We ran PBEsol on Ti4N3 [I4/mmm] and found that its formation energy is -1.73 eV/atom.